According to HISS, HfTlS2Cl (space group P21/m) (-3% [010] uniaxial strain) has a calculated smallest direct gap of 2.513 eV.
At the HSEsol level, MoCa2O5 (space group C2) (at 9 gigapascals) shows a calculated smallest direct gap of 4.692 eV.
At the GW (G₀W₀@r2SCAN) level, Ga5As2Sb3 (space group Imm2) shows a calculated smallest direct gap of 0.849 eV.
At the DFT (PBEsol) level, CdPbCaO2Br2 (space group Cm) shows a calculated smallest direct gap of 2.793 eV.
According to GFN1-xTB (tight binding), TiMoS4 (space group R3m) (-2.4% uniaxial strain along [1-100], other dimensions held) (remark: doubtful: it relaxed to a cell whose proportions differ from the given one's by over 8%) has a calculated smallest direct gap of 0.403 eV.
At the GW (G₀W₀@HSE06) level, AlInSc2N4 (space group Cm) shows a calculated smallest direct gap of 2.949 eV.
At the PBE0 level, Sr2CN2I2 (space group C2/m) (same cell size and shape as Ba2CN2I2) shows a calculated smallest direct gap of 5.585 eV.
At the HSE12+SOC level, LuTaS4 (space group C2/c) (+1.5% uniaxial strain along [001]) shows a calculated smallest direct gap of 1.710 eV, an E_strain of 2.002 meV atom⁻¹ and a uniaxial stress (+ tensile, − compressive) of 2.045 GPa.